Computed values

formula, space group, functional, hole mass (harmonic mean over directions) [m_e]
MgCdZn2O4, I-42m, GGA-PBEsol, 0.531